TASK on r2SCAN+rVV10 geometries predicts that 2H-phase MoTe2 (P63/mmc) with 12.5% substitution of Nb for Mo (dopant density 1.6×10²¹ cm⁻³) (periodically doped bulk layered solid, neutral dopants, cell held at the pristine r2SCAN+rVV10 size and shape, no spin-orbit interaction) (remark: not checked against measurements) has a share of the conduction band edge on Nb of 2.5 % and a spin splitting of the conduction band edge (minority minus majority) of 0.033 eV.